Ba2LuAsO6 (space group Fm-3m)
functional: DFT-PBEsol
min. optical phonon freq. at Γ (imag. as negative): 122.1 cm^-1
relative permittivity ε_r (electronic contribution, averaged over directions): 4.612
directionally averaged lattice thermal conductivity κ_L at 300 K: 7.778 W m-1 K-1
orientation-averaged phonon thermal conductivity at 300 K for isotopically pure material: 7.804 W m-1 K-1
directionally averaged long-wavelength refractive index: 2.148
linear birefringence (e-ray index minus o-ray index): 0.000

BaSrBi2O2Te3 (space group Cm)
functional: DFT-HSE06
calculated bandgap energy: 1.66 eV

Sc2AsPSe8 (space group P1)
functional: rVV10
formation energy per atom: -0.58 eV atom⁻¹

NaAgIn2S2Te2 (space group C2)
functional: r²SCAN+D3(BJ)-ATM
calculated bandgap energy: 1.38 eV

SrCaMn4Ge4 (space group Cmmm)
functional: r²SCAN+rVV10
magnetic moment per atom: 1.56 μB per atom

Li2ReCl6 (space group R-3)
functional: HSE06+D3(BJ)
calculated bandgap energy: 2.77 eV

NbO2 (space group C2/m)
functional: DFT-r2SCAN
theoretical density: 5.251 g/cc
mean distance to the closest neighbouring atom: 1.961 Å
lattice constant a: 11.95 Å
unit-cell parameter b: 4.079 Å
cell length c: 6.717 Å
lattice angle β of the conventional cell: 105.3 degrees
lab value: NbO2 (I41/a): density 5980 kg/m³

TaPt2SSe5 (space group P3m1), +0.8% biaxial strain in the (0001) plane
functional: HSE06+D3(BJ)
calculated bandgap energy: 0.00 eV

Cs2Au2Zn2TeSe3 (space group Cm)
functional: DFT-PBEsol
longitudinal sound velocity v_l (polycrystalline): 2.216 km/s
polycrystalline transverse sound velocity: 1.121 km/s
elastic Debye temperature θ_D: 121.2 K

BeTe (space group F-43m), +1.5% shear strain between [110] and [001]
functional: MS1
strain energy per atom: 0.848 meV/atom
τ_shear: 0.807 GPa

Sn2PtWS3Se5 (space group Pm)
functional: rev-vdW-DF2
density of electronic states g(E) within roughly 0.4 eV on either side of the Fermi level: 0.325 states/eV per atom

LaThSe4Cl4 (space group C2)
functional: rev-vdW-DF2
formation energy per atom: -1.68 eV atom⁻¹

PdAgO2 (space group Pmmm), -1% biaxial strain in the (001) plane
functional: DFT-PBEsol
average volume per atom: 13.3 Å3/atom

SnHfSi2O8 (space group Cmmm)
functional: DFT-r2SCAN
remark: without LO-TO splitting
highest Γ-point phonon frequency: 876 cm^-1

CsCd2BO3BrCl (space group R3)
functional: MACE-MPA-0 (machine-learned potential)
G_VRH: 4.03 GPa
Hill Young's modulus E_H: 11.31 GPa
elastic constant C11: 45.69 GPa
elastic constant C12: 18.65 GPa
elastic constant C13: 13.86 GPa
elastic constant C33: 16.70 GPa

Sc3TiN4 (space group Cmmm)
functional: DFT-HSE06
formation energy per atom: -2.03 eV atom⁻¹

Y2PtIn (space group P4/mmm)
functional: DFT-PBEsol
resistivity–mean free path product in the basal plane: 13.36 10⁻¹⁶ Ω m²
ρλ figure of merit for c-axis transport: 18.05 10⁻¹⁶ Ω m²
ν (Hill average): 0.337
longitudinal sound velocity v_l (polycrystalline): 3.759 km/s
polycrystalline transverse sound velocity: 1.863 km/s
elastic Debye temperature θ_D: 218.7 K

LiCuAl2Se4 (space group I-42m)
functional: DFT-r2SCAN
formation energy per atom: -0.99 eV atom⁻¹

SrCaCu2Si2 (space group P4mm)
functional: rev-vdW-DF2
formation energy per atom: -0.37 eV atom⁻¹

B2NP (space group P-4m2), +3% biaxial strain in the (110) plane
functional: DFT-PBEsol
remark: without LO-TO splitting
highest Γ-point phonon frequency: 932 cm^-1

Ba3GeO5 (space group P-43m)
functional: TM
remark: doubtful
hole effective mass m_h* harmonically averaged over directions: 1.077 m₀

ZnGa2STe2Se (space group P1), +0.8% biaxial strain in the (100) plane
functional: rev-vdW-DF2
average volume per atom: 27.4 Å3/atom

AgAuIn2S4 (space group I-4)
functional: revPBE0
calculated bandgap energy: 1.65 eV

MgHgSe2 (space group P-4m2), +1.2% biaxial strain in the (001) plane
functional: PET-OMat-S (machine-learned potential)
average volume per atom: 29.0 Å3/atom